Calculated properties

Mn2Ga3 in P4/m by MACE-MPA-0 (machine-learned potential) → elastic stiffness coefficient c44 53.68 GPa, polycrystalline Poisson's ratio ν (Hill average) 0.301, longitudinal wave speed c_L in a polycrystal 4.430 km s⁻¹, speed of sound (shear waves, polycrystal) 2.363 km s⁻¹, θ_D^el 323.8 K
InGaS2 in Cm, sheet, 1 layer by mBEEF (remark: doubtful) → IP 6.02 eV
Hf2PdSi2 in C2/m, Al incorporated on the Si sublattice (Al_Si) (next to 5 Hf, 3 Pd and 1 Si), 1 of 12 replaced by BEEF-vdW (remark: doubtful: it includes the strain energy of another functional's geometry) → substitution energy E_sub 0.59 eV
ZrIrCuAl in F-43m, neutral Ir vacancy, 32-atom cell by r²SCAN → mean outward relaxation of the nearest neighbours around the defect -0.031 Å, maximum atomic displacement in the host lattice 0.127 Å
TcBr3 in Pmmn, neutral vacant Tc site (Va_Tc), 32-atom supercell by r2SCAN+rVV10 → mean outward relaxation of the nearest neighbours around the defect 0.057 Å, maximum atomic displacement in the host lattice 0.183 Å
Cu3In in P63/mmc, Sn substituting for In, 1 in 6 by MACE-MPA-0 (machine-learned potential) → substitution energy E_sub -0.04 eV
Pd5AgZn4 in P4/mmm, neutral vacant Zn site (Va_Zn) (site 2 of 2), 40-atom cell, chemical potentials of the pure elements by r²SCAN → defect formation enthalpy ΔH_f 1.82 eV
IrPdGe2(1 0 0) surface in Pmn2_1, film 10.9 angstroms in thickness by r²SCAN → surface energy 1.61 J m-2
TiTaNb2C3 in R3m, neutral vacant C site (Va_C) (site 3 of 3), 28-atom supercell by HSE06 → electronic density of states near the Fermi level (within about 0.4 eV) 0.247 states/eV per atom
LaScPd2 in P4/mmm, neutral La-on-Pd antisite (La_Pd), 32-atom cell, chemical potentials of the pure elements by HSE06 (remark: doubtful: it includes the strain energy of another functional's geometry) → defect formation enthalpy ΔH_f 3.08 eV
ScInGaAlO6 in R3 by PBEsol → hole eff. mass (directional harmonic avg.) 1.022 m₀, Voigt–Reuss–Hill shear modulus 81.53 GPa, VRH Young's modulus 205.7 GPa, highest zone-center phonon frequency of the computed cell 681.0 cm⁻¹, mixing energy relative to In2GaAlO6 and Sc2GaAlO6 in the R-3 structure 6.946 meV per atom, polycrystalline Poisson's ratio ν (Hill average) 0.262
SrCd2PbTe4 in P2/m by PBEsol → volume per atom 30.8 Å³/atom
Rb2GeClIBr2 in Immm by evGW0@r2SCAN → calculated energy band gap 1.88 eV
Ba4Li3AgHf2S10 in P1 by PBEsol (remark: doubtful: the cell and its end members may not have kept one structure) → mixing energy relative to Ba2Li2HfS5 and Ba2Ag2HfS5 in the C2/m structure -0.230 meV per atom
CaH4SeO6 in C2/c, S incorporated on the O sublattice (S_O) (next to 2 H and 1 Se), 1 of 12 replaced by r²SCAN → substitution energy E_sub 2.27 eV
CaYPt2 in P4/mmm by HISS+SOC → electronic density of states near the Fermi level (within about 0.2 eV) 0.357 states/eV per atom, mean carrier speed at the Fermi energy 8.796 10⁵ m/s
NiFe2Se4 in C2/m by PBEsol → net magnetization 0.18 μB/atom
Zn5HgSe4Te2 in P31m by Stillinger-Weber (force field) → θ_D^el 252.6 K
Nb2Mo2S3Se5 in P3m1 by LDA → electronic density of states near the Fermi level (within about 0.4 eV) 0.460 states/eV per atom
Cd2HgSe3 in R3, neutral Cd-on-Hg antisite (site 2 of 2), 24-atom cell, from the pure elements by MACE-MPA-0 (machine-learned potential) → defect formation enthalpy ΔH_f -0.86 eV
HfTi2SiO8 in P2/m, neutral vacant O site (Va_O) (next to 2 Hf and 1 Ti), 48-atom supercell by DD-r2SCANH → calculated widest gap in the density of states around E_F 2.130 eV, total magnetic moment per cell 0.000 Bohr magnetons, maximum local spin moment 0.449 Bohr magnetons
Ni3B(1 0 0) surface in Cmcm, film 4.1 angstroms in thickness by r²SCAN → surface energy 2.82 J m-2
SrPS3 in P2_1/c, Sn incorporated on the P sublattice (Sn_P), doped with 25% tin by r²SCAN → total magnetic moment per cell 1 Bohr magnetons, maximum local spin moment 0.103 Bohr magnetons
AlB2As3 in I-4m2, Cd incorporated on the Al sublattice (Cd_Al), 1 of 9 replaced by r²SCAN → calculated widest gap in the density of states around E_F 0.607 eV, calculated energy of the lowest unoccupied state relative to the highest occupied state 0.000 eV